Calculated properties

formula & symmetry & system & method & remark & result \\
\hline
gas-phase reaction HN(CH3)2 + cyclo[OSiH2OSiH2] → CH3N(CH3)SiH2OSiH2OH & - & second reactant: a molecular model of a siloxane ring of two Si; surface modeled: silica & ωB97X-D3(BJ) & - & H–N distance in the product (broken bond) 4.39 Å; Mayer bond index for the cleaved H-N bond in the product 0.00; product H-O bond length (bond formed by the reaction) 0.96 Å; MBO(H–O) for the new bond in the product 0.94; product Si-N bond length (bond formed by the reaction) 1.70 Å; MBO(Si–N) for the new bond in the product 1.19 \\
the product complex of the gas-phase ligand exchange AlH(CH3)2 + Zn(C2H5)2 → Al(C2H5)(CH3)2 + ZnH(C2H5) & - & singlet & r2SCAN-D4//ωB97X-D3(BJ) & not checked against measurements & ΔH(298 K) relative to separated reactants -97.5 kJ/mol \\
clean W(110) surface & - & reaction HfCp(NMe2)3 → Hf(C5H5)(NMe2)2* + NMe2* (HfCp(NMe2)3 = (cyclopentadienyl)tris(dimethylamido)hafnium) at a full inhibitor layer of (dimethylamino)trimethylsilane (bound by SiMe3(NMe2) → SiC5H14N* + ½ H2; 2.0 per nm²), slab cell with a surface area of 1.48 nm² & r2SCAN+rVV10 & not checked against measurements; from a constrained structure, not a true saddle; the inhibitors move aside, over an unknown barrier & ΔE$_{TS}$ (vs. separated reactants) 2.25 eV; activation barrier from the adsorbed state 2.93 eV; TS energy on the inhibited surface relative to that on the uninhibited surface, each at its best site 5.22 eV \\
clean Pt(111) surface & - & HfCl4 adsorbed on a full inhibitor layer of (dimethylamino)trimethylsilane (bound by SiMe3(NMe2) → SiC5H14N* + ½ H2; 1.8 per nm²), less one molecule per cell,, slab cell with a surface area of 1.67 nm² & transition-state theory on rev-vdW-DF2//r2SCAN+rVV10 & not checked against measurements; with estimated vibrations & activation energy of non-dissociative desorption at 250 °C (Arrhenius) 2.02 eV; log10 of the rate coefficient for molecular desorption in s⁻¹ at 150 °C -6.9; log10 of the rate coefficient for molecular desorption in s⁻¹ at 250 °C -2.3; log10 of the rate coefficient for molecular desorption in s⁻¹ at 350 °C 0.8 \\
amorphous InGaZnO4 & - & O atom (bonded to 1 In, 1 Ga and 1 Zn; 3.28 Å from the defect) at an O vacancy (charge +2; the missing O was bonded to 3 In and 1 Zn; nearest metals In at 2.1 Å, Zn at 2.2 Å, In at 2.4 Å, In at 2.9 Å and Ga at 3.0 Å) & DFT (r2SCAN) & not checked against measurements; a learned potential made the glass; without the cell's charged background, about 0.2 eV higher per unit of positive charge; with the core hole its sign may differ & O 1s BE shift (initial state only) vs. mean O BE of the defect-free film -0.09 eV; O 1s binding energy shift without final-state effects, relative to the same atom in the absence of the defect 0.30 eV \\
4-formula-unit SrTiO$_3$ perovskite supercell with 3 Ba substituted for Sr & - & lowest arrangement found, (001) film at +2% biaxial strain, space group Pmm2 & DFT (PBEsol) & not checked against measurements; for one orientation of the dopants & lowest Γ-point optical phonon frequency (20-atom cell, no LO-TO splitting) 76 1/cm; highest optical phonon frequency at q = 0 (20-atom cell, no non-analytical correction) 778 1/cm \\
β-gallium sesquioxide & - & $\mathrm{Mg_{Ga}}$ defect, lowest formation energy configuration for each q & HSEsol & not checked against measurements & (+1/0) level relative to the valence band maximum 0.36 eV; ∂(ε(+1/0) − E$_{VBM}$)/∂P -11 meV/GPa; pressure dependence of the (+1/0) level depth below E$_C$, d(E$_C$ − E$_T$)/dP 55 meV/GPa \\
negative-ion formation pathway Si(SiH$_3$) + e⁻ → SiH$_3$⁻ + Si in the gas phase & - & - & r2SCAN-D4//ωB97X-D3(BJ) & not checked against measurements & thermodynamic threshold (T = 0 K) 1.14 eV \\
a-In–Ga–Zn–O with cation ratio In:Ga:Zn = 1:1:4 & - & O atom (bonded to 2 In and 1 Zn; 3.00 Å from the defect) at an O vacancy (charge +2; the missing O was bonded to 1 In and 3 Zn; nearest metals In at 2.0 Å, Zn at 2.4 Å, Zn at 2.4 Å, Zn at 2.5 Å and Zn at 3.1 Å) & LAK on r2SCAN geometries & such values missed their lab check; a learned potential made the glass & ¹⁷O quadrupolar coupling constant C_Q 5.61 MHz \\
amorphous In-Ga-Zn oxide (In:Ga:Zn = 1:3:2) & - & O atom (bonded to 1 In, 1 Ga and 2 Zn; 2.93 Å from the defect) at an O vacancy holding two H (charge +2; as one H on metal and a hydroxyl; the missing O was bonded to 1 Ga and 3 Zn; nearest metals Ga at 1.7 Å, Zn at 2.1 Å, Zn at 2.2 Å, Zn at 2.7 Å and Ga at 3.0 Å) & HSE06 on r2SCAN geometries & such values missed their lab check; a learned potential made the glass; includes a lasting rearrangement of the glass & ¹⁷O quadrupolar coupling constant C_Q -3.06 MHz \\
reactant complex of the gas-phase reaction HfCp2Cl2 + SiH(OSiH3)3 → Hf(Si(OSiH3)3)CpCl2 + CpH & - & singlet; second reactant: a molecular model of a hydride; surface modeled: silica & PBE0-D3(BJ)//ωB97X-D3(BJ) & not checked against measurements & ΔH(298 K) relative to separated reactants -27.8 kJ/mol \\
gaseous Me2SO & - & name: dimethyl sulfoxide & B2GP-PLYP-D3(BJ)//ωB97X-D3(BJ) & - & vertical ionization potential 9.09 eV; IE_ad 8.75 eV \\
diamond-cubic germanium & Fd-3m, cubic & ($\mathrm{H_{i}}$–$\mathrm{C_{Ge}}$) defect complex, at the measured lattice, charge -1, C3v symmetry, atom: the defect's H, with 1 C as neighbours & DFT (r2SCAN) & - & on-site force constant along the stiffest axis (all other atoms fixed) 29.2 eV/Å²; on-site IFC (intermediate axis, other atoms fixed) 4.03 eV/Å²; self-force constant along the softest principal axis with the rest of the lattice frozen 4.03 eV/Å²; ΔZPE (H − D, harmonic approximation) 87 meV \\
organosilicate glass (SiCOH) with CH2 as a quarter of its bridges (modelled as Si32C16O48H32) & - & one He atom, at one cell's bottleneck, in a ring of 8 Si, 2 C and 6 O atoms, centred 2.17 Å from the nearest atom of the undisturbed glass, closest contact He to H 2.20 Å & rev-vdW-DF2 on r2SCAN+rVV10 geometries & not checked against measurements; the glass is a bond-switching model & permeation energy barrier ΔE$_{perm}$ (top of the easiest pathway through the glass, with the free gas as zero) 0.24 eV; bottleneck energy of the easiest diffusion path through the glass, relative to the most stable site 0.28 eV \\
(10-10) 180° domain wall in wurtzite Al$_{0.926}$Ca$_{0.037}$Hf$_{0.037}$N & - & zigzag inversion domain boundary (IDB*), single random configuration of 216 sites & LDA on r2SCAN+rVV10 geometries & not checked against measurements & domain-wall energy 220 mJ/m²; mean energy barrier for one-step propagation of a planar domain wall 468 mJ/m² \\
acidic Sn–O hydrolysis (cluster: Sn(OH)$_3$-OSn(OH)$_3$, model for: SnO$_2$, etchant: aq. H$_3$O⁺) & - & no further explicit waters, etchant at 1 mol/L, hydrolysis & LC-ωPBE-D3(BJ)/SMD//B3LYP-D4 & this method missed its lab check; the metal has fewer neighbors than in many solids, so may react far more easily than its film; the metal may hold too few waters; with so few waters the separated reactants lie too high, so the etchant seems too reactive; ωB97M-V's barriers on metals are below measured ones; forms with a further bridge, which can be much lower, were left out & Δ‡G at 25 °C (greatest increase from the reactants or any preceding local minimum) 50.9 kJ/mol; log10 of the Eyring rate constant per bond (s⁻¹) at 25 °C and 1 M etchant 3.9 \\
Hf$_{0.5}$Zr$_{0.5}$O$_2$ + 9.38 at.% Ni (cation basis), orthorhombic Pbca, antipolar, with 4.69% of O sites empty to balance the dopant charge & - & 0 GPa, Zr$_{15}$Hf$_{14}$Ni$_3$O$_{61}$ quasirandom supercell, single configuration & DFT (PBEsol) & not checked against measurements; a structure wasn't relaxed in its final electronic state; an electronic state is unsure & smallest pseudocubic lattice constant 5.011 Å; intermediate pseudo-cubic cell parameter 5.075 Å; longest pseudocubic lattice constant 5.183 Å \\
Gd-substituted m-phase HfO$_2$ (P21/c) with a Gd cation fraction of 12.5% and a compensating O-vacancy fraction of 3.12% & - & 0 GPa, Hf$_{28}$Gd$_4$O$_{62}$ quasirandom supercell, single configuration & hybrid DFT (HSE06) & - & average clamped static dielectric constant 17.1; minimum principal value of the static relative permittivity tensor at fixed strain 15.0; intermediate principal value of the clamped static dielectric tensor 17.4; largest principal static relative permittivity ε^S 18.9 \\
Cu1 Hf2 Sb3 & P-4m2, tetragonal & r2SCAN lattice parameters and atomic positions & HSE06 + Boltzmann transport with a constant mean free path & the same calculation in r2SCAN missed its lab check; a component's sign depends on the scattering that is assumed; so anisotropic that a polycrystal's value can lie far from the mean & ordinary Hall coefficient for B ∥ a and ω$_{cτ}$ ≪ 1 at 295 K (R$_H$ < 0 for electrons) 2.23 ×10⁻¹⁰ m³/C; R$_H$ (ordinary, B → 0, B ∥ c, T = 295 K, negative if electron-like) 4.83 ×10⁻¹⁰ m³/C; 295 K ordinary Hall coeff. (low field, avg. over directions, − for electrons, + for holes) 3.10 ×10⁻¹⁰ m³/C \\
Al at the Σ7 (111) twist grain boundary in fcc Cu & - & dopant on Cu site, 0.86 dopant atoms/nm² & PBEsol + Landauer transport & the same calculation in r2SCAN missed its lab check on pure metals' clean boundaries; the solute changed the boundary's structure; may not be converged & Δγ$_{GB}$ (specific resistance change from the clean GB) -0.007 fΩ m²; specific resistance 0.0984 fΩ m²; ⟨R⟩, average electron reflection probability 9.89 %; specific Landauer conductance (per unit area) 1.005 ×10¹⁵ S/m² \\
reaction CH$_3$C(O)CHC(CH$_2$)O* + O* → CH$_2$C(O)CHC(CH$_2$)O* + OH* on the Rh(211) surface & - & - & harmonic transition-state theory on RPBE//rev-vdW-DF2 & the barrier may be too low, as DFT didn't follow the whole path & log10 of the forward rate constant in s⁻¹ at 200 °C, per site at unit coverages 2.4; log10 of the forward rate constant in s⁻¹ at 300 °C, per site at unit coverages 4.1; log10 of the forward rate constant in s⁻¹ at 400 °C, per site at unit coverages 5.4; log10 of the reverse rate coefficient in s⁻¹ per surface site at 300 °C, for unit coverages of the reacting species 4.9 \\
4H-SiC & P63mc & Cl on C's site next to interstitial O, 4H polytype, charge +3, C1 symmetry, local vibrational mode: the only one, an asymmetric C-O-Si stretch & HSE06 at r2SCAN's lattice & the structure may be metastable in r2SCAN & harmonic frequency 1242 1/cm \\
a-In–Ga–Zn–O with cation ratio In:Ga:Zn = 1:1:2 & - & O atom (neighbours Ga at 1.88 Å (which has 4 O), Zn at 1.94 Å (4 O), Zn at 2.03 Å (5 O), In at 2.26 Å (5 O)), quenched, defect-free, sample ID 6 & r2SCAN ΔSCF & not checked against measurements; a learned potential made the glass & O 1s core-level binding energy shift relative to the O average in the defect-free film 0.20 eV \\
sapphire (aluminum(III) oxide) & - & $\mathrm{Se_{O}}$ defect, net spin moment: 0 μB for charge +4, 1 μB for charge +3 & DD-r2SCAN & it has rearranged away from the named sites; one charge is never the lowest (negative U); an unsure charge correction; such barriers missed their lab check, and real ones can be far lower & activation barrier for capture of an electron at charge +4, Marcus model 1.50 eV; classical hole capture barrier at charge +3 from the configuration coordinate diagram 0.50 eV; ΔE$_b$ for h⁺ capture (Marcus), initial charge state +3 0.47 eV \\
the gas-phase reaction ZnCl2(C2H4) → ZnCl2 + C2H4 & - & - & a collision-limit estimate on ωB97M-V//PBE0-D3(BJ) & not checked against measurements; a ligand is only loosely held & log10(k∞,max/s⁻¹) at 200 °C 12.6 \\
atomic O adsorbed on Ir(111) precovered with 1.2 (EtCp) per nm² & - & 1.61 nm² cell & rev-vdW-DF2 & this method missed its lab check on clean surfaces & energy of formation from H$_2$O(g) and H$_2$(g) 0.46 eV \\
α-cristobalite SiO2(101) with 4.9 single silanols per nm² & - & band of the Si-O stretch of OH bonded to Hf and Si (mixed with the motion of the slab's own bonds; one mode per cell) at the reacting site after the step O-H* + Hf(OMe)4 → O-Hf(OMe)3* + MeOH, 1.6 nm² cell & r2SCAN+rVV10 & such values missed their lab check in r2SCAN+rVV10; the product may have lower forms & harmonic vibrational frequency 853 1/cm; harmonic band position after H → D exchange 857 1/cm \\
2H-aluminium nitride & - & $\mathrm{Re_{Al}}$ defect, with 1 × 10²⁰ cm⁻³ of charge-neutral defects & PBEsol (partly with r2SCAN force constants) + T-matrix and Boltzmann transport & the same calculation in r2SCAN missed its lab check & mean phonon-defect scattering rate at 2 THz (mass perturbation only) 9.5 ns⁻¹; mean phonon-defect scattering rate at 3 THz (mass perturbation only) 210 ns⁻¹; mean phonon-defect scattering rate at 4 THz (mass perturbation only) 410 ns⁻¹; mean phonon-defect scattering rate at 6 THz (mass perturbation only) 72 ns⁻¹; mean phonon-defect scattering rate at 8 THz (mass perturbation only) 65 ns⁻¹; mean phonon-defect scattering rate at 12 THz (mass perturbation only) 72 ns⁻¹ \\
HfZrO4 & Pc & Cu on Hf's site, polar orthorhombic phase, Hf and Zr in alternate (001) planes, charge +2, spin 3/2, about C1 symmetry, nucleus: O with 2 Hf at 2.09 to 2.14 Å, 1 O at 2.19 Å and 1 Zr at 2.19 Å, 5.66 Å from the atom with the most spin & r2SCAN on HSE06 geometries & a lower, rearranged state exists; in a test radical the isotropic part was over 25% off the all-electron value & isotropic part of the ¹⁷O hyperfine tensor -24.4 MHz; ¹⁷O axial hyperfine parameter b with A∥ = a + 2b -19.5 MHz \\
neutral complex [Ti(C$_6$H$_{11}$NO$_4$)(OH)$_2$] in water & - & distorted octahedral, singlet, ligand bound by 1 alcohol O, 1 alcohol OH, 1 amine N and 1 carboxyl O, protonated at coordinated alcohol O; ligand, in any protonation state: bicinate & ωB97M-V/SMD//B3LYP-D4 with no outer waters & - & Wiberg bond order from Ti to the ligand's alcohol O 0.95; Wiberg index of the titanium–carboxyl oxygen bond 0.49; Wiberg bond order from Ti to the ligand's alcohol OH 0.23; WBI of the Ti–N bond to the ligand's amino group 0.31; smallest Wiberg bond order among the Ti–OH bonds 0.93; greatest Wiberg bond index from Ti to a hydroxido ligand 0.95 \\
*SiBrCl$_2$ → *SiCl$_2$ + *Br on Mo$_3$Si(110) (Si-terminated) & - & - & RPBE//rev-vdW-DF2 & not checked against measurements & reaction energy at infinite separation of the adsorbed species 0.09 eV \\
WS$_2$–MoS$_2$–WS$_2$ trilayer slab with atomic planes in the sequence AbA BcB CaC from bottom to top & - & anion positions in capital letters, lowest plane first, strained to remove the lattice mismatch & rev-vdW-DF2 & not checked against measurements & VBM relative to the vacuum level above -5.557 eV; E$_{CBM}$ w.r.t. the vacuum above the top surface -4.465 eV \\